DFT results

formula; symmetry; case; method; remark; result
C12H12Br4CuN2; P-1; +0.8% biaxial strain parallel to (100); HSE06+D3(BJ); doubtful: a missing or small moment may come from starting with too little spin, or none; density of states within about 0.4 eV of the Fermi level 0.068 states/eV per atom
MgNb2O6; P-31m; on the lattice of MgV2O6; PBEsol; doubtful; electron effective mass 1.31 electron masses